DFT results

compound	symmetry	system	functional	remark	result
PbGeBr6	P312, trigonal	-	PBE+D3(BJ)	-	directionally averaged hole effective mass (harmonic mean) 2.301 m0
Cd3MgS2Se2	Cm, monoclinic	-3% (001) biaxial strain, out-of-plane dimension fixed	PW91	-	directionally averaged hole effective mass (harmonic mean) 0.313 m0; E_strain 18.30 meV per atom; mean in-plane stress σ∥ (positive = tensile) -3.807 GPa
Fe2BiScO6	R3, rhombohedral	-	PBE	doubtful	directionally averaged hole effective mass (harmonic mean) 1.451 m0
Si2C3	I-4m2, tetragonal	-2.4% [001] uniaxial strain	GFN1-xTB (tight binding)	doubtful	directionally averaged hole effective mass (harmonic mean) 1.043 m0